Calculated properties

Compound & Space group & System & Functional & Minimum O-Ir distance [angstrom] & off-center displacement of O [angstrom] \\
\hline
Ir & Fm-3m, No. 225 & Al-O pair (Al on Ir's site and O off-centre on a vacant Ir site), separated by 4.85 Å, their lattice sites by 4.72 Å, no host atom adjacent to both, 3 Ir around O, 108-site supercell & r2SCAN & 2.00 & 1.12 \\